DFT results

* 4H-SiC, interstitial fluorine atom, 4H polytype, charge -1, atom: Si with 1 F at 1.87 Å and 4 C at 1.91 to 1.94 Å, 1.9 Å from the defect: r2SCAN ΔSCF (remark: such values missed their lab check; the frozen core may make Si's shifts 10 to 20% too large) Si 2p BE shift referenced to the same crystallographic site in the pristine host -0.25 eV, ΔEB(Si 2p) relative to the perfect-crystal Si site average -0.23 eV, Si 2p BE shift due to initial-state effects, relative to the same lattice site in the pristine bulk -0.20 eV, screening contribution to the Si 2p binding-energy shift with respect to the corresponding site in the pristine crystal -0.05 eV
* HfO2/SiO2/Si0.75Ge0.25(001) (channel strained to Si), Si atom (bonded to 2 Ge at 2.40 Å and 1 Si at 2.40 Å; 0.0 Å from the defect's centre; 0.3 Å into the Si0.75Ge0.25 from the Si0.75Ge0.25/SiO2 interface at the channel's lower face) at a Si dangling bond (backed by two Ge and one Si) (charge -1; 0.3 Å into the Si0.75Ge0.25 from the Si0.75Ge0.25/SiO2 interface at the channel's lower face) in a stack: PBEsol ΔSCF on HSE06 geometries (remark: atoms' shifts narrowly missed their lab check; one small model of the interface; the alloy is an ordered stand-in; the frozen core made Si's shifts 12% too large in test molecules) Si 2p XPS peak shift towards higher binding energy from the mean peak position inside defect-free Si0.75Ge0.25 -1.14 eV, initial-state term of the Si 2p XPS chemical shift, measured from the mean peak position within the Si0.75Ge0.25 layer of the defect-free model -1.11 eV, screening contribution to the Si 2p core-level shift, referenced to the average inside the Si0.75Ge0.25 without the defect -0.03 eV